With r²SCAN+rVV10, we obtain for Ba3PbTe4 (Pmmm) an E_above_hull of 29 meV/atom, a cohesive energy (E_coh) of 4.15 eV per atom, a crystal density of 5.72 g/cm^3 and a SOC-corrected formation energy of -1.648 eV per atom.

Calculations on YPt3Sb (I4mm) with r2SCAN meta-GGA yield a mean Bader charge on yttrium atoms of 1.87 e, a mean Bader charge on platinum atoms of -0.78 e and a mean Bader charge on antimony atoms of 0.47 e.

With r2SCAN meta-GGA, we obtain for Ho2Mn12P7 (P-6) an average Bader volume per Ho atom of 14.8 Å^3, an average Bader volume per Mn atom of 11.4 Å^3 and an average Bader volume per P atom of 18.2 Å^3.

Calculations on Cs2NbCl6 (I4/mmm) with r²SCAN+rVV10 yield a cell volume per atom of 29.7 Å³ per atom.